DFT results

r2SCAN+rVV10 gives OsTlOCl$_4$ (C2/m) ((100) plane strained biaxially by +2%) (remark: without LO-TO splitting) a top zone-centre optical mode of 648 cm-1.
HSE06 predicts that LiSr$_2$AgP$_2$ (P-6m2) has an average electron effective mass of 0.40 m_e.
DD-PBE0 gives half-Heusler TaIrGe ((110) plane strained biaxially by +1.6%) a theoretical minimum vertical band gap of 1.731 eV.
PET-MAD-S 1.6 (machine-learned potential) gives LiCu$_2$BiS$_4$ (I-42m) an elastic modulus C$_{44}$ of 19.25 GPa, a highest Gamma-point phonon wavenumber of the calculated cell of 386.1 cm-1, a mixing enthalpy with respect to I-42m Cu$_3$BiS$_4$ and I-42m Li$_3$BiS$_4$ of -3.504 meV atom⁻¹, a Hill-averaged Poisson ratio of 0.351, a longitudinal wave velocity of the polycrystalline aggregate of 4.053 km s⁻¹ and a speed of sound (shear waves, polycrystal) of 1.943 km s⁻¹.
AM05 predicts that rhombohedral NaRhF6 (R-3) has a magnetic moment of 0.25 μB per atom.
MS1 predicts that Cs2CdS2 (Ibam) has a V/N of 36.1 Å3/atom.
PBEsol predicts that AlGaV$_2$O$_8$ (Cm) (remark: doubtful) has an average electron effective mass of 2.04 m_e.
PBEsol predicts that Ga$_3$Al$_2$BP$_6$ (P3m1) (using the Ga$_3$Al$_2$BAs$_6$ cell parameters) has a theoretical minimum vertical band gap of 0.557 eV.
r²SCAN gives FeB-type TiSi (Pnma) (strained +3.38% in shear between [100] and [010]) (remark: without LO-TO splitting) a top zone-centre optical mode of 470 cm-1.
SevenNet-l3i5 (machine-learned potential) gives half-Heusler LiZnAs (F-43m) (uniaxial [110] strain of +1%) a V/N of 17.9 Å3/atom.
LDA gives LiYAuAl (F-43m) a ΔH$_f$ of -0.71 eV/atom.
PBEsol predicts that K$_2$Li$_4$PSb (Pmm2) has a ΔH$_f$ of -0.54 eV/atom.
PBEsol gives Cd2Zn3Se5 (R3m) (remark: doubtful) a mean electronic dielectric constant ε$_∞$ of 7.729 and a directionally averaged long-wavelength refractive index of 2.780.
MACE-MPA-0 (machine-learned potential) predicts that Sn$_3$Ge$_8$Pb (P3m1) has a V/N of 27.6 Å3/atom.
PET-OMAD-S (machine-learned potential) gives Ba$_2$AuCu (R3m) (uniaxial [1-100] strain of -1.2%) a lowest q = 0 optical phonon frequency ν$_{opt}$ (minus sign if imaginary) of 48.03 cm-1.
HSE06 predicts that InAlO$_3$ (P6$_3$/mmc) has a theoretical minimum vertical band gap of 4.351 eV.
HSE06 predicts that InAlP$_2$ (P-4m2) (at 1 gigapascals) has a volumetric change of -1.217 %.
r²SCAN gives Rh3Cu6InSn2 (C2/m) (+3% shear strain between [010] and [100]) (remark: without LO-TO splitting) a top zone-centre optical mode of 235 cm-1.
SOGGA11 predicts that Sr$_4$PbS$_5$ (I4/mmm) has an orientationally averaged effective hole mass (harmonic average) of 0.256 m_e.
r2SCAN+rVV10 predicts that B$_4$PN$_3$ (Imm2) has a crystal density of 2.223 g cm⁻³, an average distance from each atom to its closest neighbor of 1.503 Å, a unit cell dimension a of 5.382 Å, a lattice constant b of 6.952 Å, a lattice constant c of 4.641 Å and an average bond length from N to its 3 closest atoms of 1.483 Å.
HISS gives BaIr$_2$Sb$_2$ (I4/mmm) a V/N of 24.5 Å3/atom.
HSE06 predicts that Ga$_2$InAsSb$_2$ (Imm2) has a theoretical band gap of 0.28 eV.
HSE06 gives wurtzite ZnO (P63mc) (+1.5% shear strain between [1-100] and [11-20]) a theoretical band gap of 2.49 eV. As measured, unstrained ZnO (P63mc) has a band gap of 3.4 eV (298 K).
HSE06 gives Sr$_2$PbO$_4$ (P2$_1$/m) an average electron effective mass of 0.51 m_e.